Computed values

crystal  symmetry  system  method  result
W2S3Se  P3m1  neutral S vacancy (site 3 of 3), 24-atom cell, from the pure elements  PBE+D3(BJ)  formation energy 3.6 eV
BaIn$_{4}$(100)  I4/mmm, no. 139  7.4 Å slab  DFT (PBEsol)  density of states within about 0.2 eV of the Fermi level 0.730 states/eV per atom